DFT results

crystal, symmetry, case, functional, remark, result
4H-SiC, -, "B_{i}, spin magnetic moments of 1 and 0 μB in charge states +2 and +1, respectively", DD-r2SCAN, "such barriers missed their lab check, and real ones can be far lower", classical capture barrier from the configuration-coordinate curves (hole capture at charge +1) 0.44 eV; Marcus capture barrier (hole capture at charge +1) 0.50 eV
m-HfO2, -, "Cu_{Hf}, total spin moment of 2 μB in the -1 charge state and 1 μB in the -2 charge state, with a metastable structure in the -2 charge state", DD-r2SCAN, "the spin is unsure; the host also self-traps holes; from an extrapolated curve; such barriers missed their lab check, and real ones can be far lower", classical capture barrier from the configuration-coordinate curves (hole capture at charge -2) 0.43 eV
InGaZnO4, P2/m, "vacancy of Zn, with its cations ordered, net spin 1 μB at charge +1 and 0 μB at charge 0", HSE06, "one charge is never the lowest (negative U); the carrier changes its orbital on the way; such barriers missed their lab check, and real ones can be far lower", classical capture barrier from the configuration-coordinate curves (electron capture at charge +1) 0.00 eV; Marcus capture barrier (electron capture at charge +1) 0.02 eV; Marcus capture barrier (hole capture at charge 0) 0.00 eV
β-Si3N4, P63/m, "Pd on Si's site, net spin 1 μB at charge +1 and 2 μB at charge 0", r2SCAN, "the spin is unsure; such barriers missed their lab check, and real ones can be far lower", classical capture barrier from the configuration-coordinate curves (hole capture at charge 0) 0.09 eV
wurtzite GaN, P63mc, "Pd on Ga's site, net spin 2 μB at charge -1 and 1 μB at charge -2", r2SCAN, "one charge would lose its carrier to a band; the carrier changes its orbital on the way; such barriers missed their lab check, and real ones can be far lower", classical capture barrier from the configuration-coordinate curves (electron capture at charge -1) 0.26 eV; Marcus capture barrier (electron capture at charge -1) 0.24 eV; Marcus capture barrier (hole capture at charge -2) 1.78 eV
alpha-quartz SiO2, "P3221, no. 154", "Pt_{i}, spin magnetic moments of 0 and 1 μB in charge states +2 and +1, respectively", DD-r2SCAN, "a lower electronic state was found; such barriers missed their lab check, and real ones can be far lower", classical capture barrier from the configuration-coordinate curves (hole capture at charge +1) 0.95 eV; Marcus capture barrier (hole capture at charge +1) 0.37 eV
Si-I, -, "Mn_{Si}, spin magnetic moments of 3 and 4 μB in charge states 0 and -1, respectively", r2SCAN, "may be a broken-symmetry spin state; the carrier changes its orbital on the way; from an extrapolated curve; such barriers missed their lab check, and real ones can be far lower", classical capture barrier from the configuration-coordinate curves (electron capture at charge 0) 0.17 eV
beta-Ga2O3, "C2/m, no. 12", "V_{Ga}, Ga site with O coordination number 4 and average bond distance 1.84 Å, supercell moment 1 μB for charge -2, 0 μB for charge -3, metastable atomic arrangement for charge -2", HSE06, "one charge is never the lowest (negative U); the carrier changes its orbital on the way; such barriers missed their lab check, and real ones can be far lower", classical capture barrier from the configuration-coordinate curves (electron capture at charge -2) 0.11 eV; Marcus capture barrier (electron capture at charge -2) 0.30 eV
zincblende Si0.5Ge0.5, -, "Sb_{Si}-V_{Ge} complex, ordered alloy, total magnetic moment 1 μB for q = 0 and 0 μB for q = -1", HISS, "the same atoms are lower as another defect; may be a broken-symmetry spin state; it has rearranged away from the named sites; a lower electronic state was found; the carrier changes its orbital on the way; a real capture probably passes through an excited state; one vibration describes it poorly; from an extrapolated curve; such barriers missed their lab check, and real ones can be far lower", classical capture barrier from the configuration-coordinate curves (electron capture at charge 0) 0.16 eV
alpha-Al2O3, R-3c, "Se on O's site, net spin 1 μB at charge +1 and 0 μB at charge 0", DD-r2SCAN, "one charge is never the lowest (negative U); such barriers missed their lab check, and real ones can be far lower", classical capture barrier from the configuration-coordinate curves (hole capture at charge 0) 1.07 eV; Marcus capture barrier (hole capture at charge 0) 0.84 eV
monoclinic ZrO2, -, "S_{O}, at the O site with 3 Zr neighbors (average distance 2.09 Å), spin moment 0 μB in the +4 charge state and 1 μB in the +3 charge state", DD-r2SCAN, "it has rearranged away from the named sites; one charge is never the lowest (negative U); a lower electronic state was found; one vibration describes it poorly; the carrier moves to other atoms on the way, and a lower barrier may exist; such barriers missed their lab check, and real ones can be far lower", classical capture barrier from the configuration-coordinate curves (electron capture at charge +4) 1.70 eV; Marcus capture barrier (electron capture at charge +4) 0.13 eV